Computed values

We ran RPBE at r2SCAN's lattice on the Fe_Ga–Mg_Ga complex in hexagonal GaN (charge -1, Cs symmetry) and found that its average Mg–N bond length over 4 bonds to the defect Mg is 2.027 Å.